DFT results

Os3 Pa4 U1 (space group Im-3m) by r²SCAN -> net magnetization 0.18 μ_B/atom
SrRu2B2 (space group Fddd) by GGA-PBE -> net magnetization 0.00 μ_B/atom
zinc-blende KCl by GGA-PBE -> net magnetization 0.00 μ_B/atom
CsK2Bi (space group Fm-3m) by r²SCAN+rVV10 -> net magnetization 0.00 μ_B/atom
Cs1 Ga1 Te2 (space group C2/c) by r²SCAN+rVV10 -> net magnetization 0.00 μ_B/atom
Cr2 N3 Nb1 (space group Immm) by r²SCAN -> net magnetization 0.77 μ_B/atom
F2 O7 V8 (space group P-3m1) by r²SCAN+rVV10 -> net magnetization 0.00 μ_B/atom
Ga2 La1 Pd1 (space group Cmcm) by r²SCAN -> net magnetization 0.00 μ_B/atom
Ir1 Sm1 Sr1 (space group Pbcm) by r²SCAN (remark: 4f moments left out) -> net magnetization 0.00 μ_B/atom
K1 O3 Ru1 (space group Cmcm) by GGA-PBE -> net magnetization 0.00 μ_B/atom
AuBe2N (space group P-3m1) by r²SCAN -> net magnetization 0.00 μ_B/atom
Br5 Cs4 K1 (space group R-3m) by r²SCAN+rVV10 -> net magnetization 0.00 μ_B/atom
CsMn2F6 (space group Imma) by PBE+U -> net magnetization 1.00 μ_B/atom
Sc4Be5Si3 (space group Pmm2) by GGA-PBE -> net magnetization 0.00 μ_B/atom
Mn1 O6 Pb2 Si1 (space group P21/m) by r²SCAN+U (remark: the magnetic order is undecided) -> net magnetization 0.30 μ_B/atom
(C6H2O2Cl2)(Cl2) (space group P-1) by r²SCAN+rVV10 -> net magnetization 0.00 μ_B/atom
MgNiO2 (space group P4/mmm) by HSE06+D3 -> net magnetization 0.00 μ_B/atom
Ba1 Ge1 Mn4 Se3 (space group Amm2) by r²SCAN -> net magnetization 2.22 μ_B/atom
C2 Na2 Ni1 (space group P-3m1) by r²SCAN -> net magnetization 0.00 μ_B/atom
Mo1 Sb2 Zr6 (space group P-62m) by r²SCAN -> net magnetization 0.00 μ_B/atom
Li2 O4 W1 (space group Fd-3m) by r²SCANh -> net magnetization 0.00 μ_B/atom
Co1 Ge1 La1 (space group I41md) by GGA-PBE -> net magnetization 0.00 μ_B/atom
Ga2 Pa1 (space group I41/amd) by r²SCAN (remark: the magnetic order is undecided) -> net magnetization 0.00 μ_B/atom
Li1 Mn1 Rb1 Te2 (space group I-4m2) by r²SCAN+rVV10 -> net magnetization 0.00 μ_B/atom
K1 Na2 Sb1 (space group Fm-3m) by GGA-PBE -> net magnetization 0.00 μ_B/atom
NaAlSn2S6 (space group Fdd2) by r²SCAN -> net magnetization 0.00 μ_B/atom
B2 Na2 O9 V2 (space group P-3) by r²SCAN -> net magnetization 0.00 μ_B/atom
LiCeMn4 (space group F222) by r²SCAN -> net magnetization 0.00 μ_B/atom
RbSrPd4Tl2 (space group P2/m) by r²SCAN -> net magnetization 0.00 μ_B/atom
tolovkite (IrSbS) (space group P213) by vdW-DF3-opt2 -> net magnetization 0.00 μ_B/atom
As2 Ba1 Na2 (space group I4/mmm) by HSE -> net magnetization 0.00 μ_B/atom
Au1 Gd1 Sn1 (space group Pnma) by r²SCAN -> net magnetization 2.47 μ_B/atom